Calculated properties

| crystal | space group | system | method | remark | substitution energy E_sub [eV] |
|---|---|---|---|---|---|
| ζ′-Au5Sn | R32, rhombohedral | Al at the Sn position (Al_Sn), 1 in 4 | DFT (PBE) | doubtful: it includes the strain energy of another functional's geometry | -0.57 |
| wurtzite gallium(III) arsenide | - | Al at the Ga position (Al_Ga), 1 in 24 | DFT-LDA | doubtful: it includes the strain energy of another functional's geometry | -0.33 |
| ordered CdSe0.5Te0.5 | R3m, rhombohedral | Sb at the Te position (Sb_Te), under -1.2% of biaxial strain in the (0001) plane ({111} on the underlying cubic axes), 1 in 7 | DFT (PBE) | - | 1.53 |
| ordered CdSe0.75Te0.25 | P3m1, trigonal | In at the Cd position (In_Cd) (site 2 of 4), 1 in 16 | DFT (PBEsol) | - | 0.69 |